Crystal, Functional, Surface energy per unit area [J m-2]
scheelite-type CaZnF4(123) surface, DFT (r2SCAN), 0.65